Ta_6 cluster on the clean α-Al₂O₃(0001) surface, no reaction with the surface
functional: rev-vdW-DF2
remark: the same calculation in r2SCAN+rVV10 missed its lab check; the flat form isn't level
energy of the heaped or upright form less the flat-lying form: -0.07 eV

a 4-atom Ag cluster on bare θ-TaN(0001), ending in Ta, unreacted with the surface
functional: RPBE
remark: the same calculation in r2SCAN+rVV10 missed its lab check
energy of the heaped or upright form less the flat-lying form: 0.84 eV

4-atom ruthenium cluster on the bare (110) surface of rutile TiO₂, no reaction with the surface
functional: rev-vdW-DF2
remark: the same calculation in r2SCAN+rVV10 missed its lab check; depends on the slab's thickness
energy of the heaped or upright form less the flat-lying form: -0.04 eV

Au_6 on clean Si(100)-p(2×2) with buckled dimers, no reaction with the surface
functional: HSE06+D3(BJ)//r²SCAN+rVV10
remark: the same calculation in r2SCAN+rVV10 missed its lab check; a larger cell may hold a lower, longer shape; rests on an intact structure that is metastable against reacting with the surface
energy of the heaped or upright form less the flat-lying form: 0.97 eV